Simulation summary

[PBEsol] sapphire (aluminium oxide), (0001) surface plane, 8.7 Å film: electron affinity = 1.90 eV; vs lab value: Al2O3 (phase not stated): electron affinity 1.92 eV
[rev-vdW-DF2] Mo1 Re1 S2 Te2 (110) in Imm2, 10.2 Å film: electron affinity = 4.53 eV
[PBE0@PBE] Al1 Ga1 In1 N3 (11-20) in P3m1, 9.9 Å film: electron affinity = 3.89 eV
[HSE06] Sn3PbSe4, sheet (remark: doubtful): electron affinity = 3.24 eV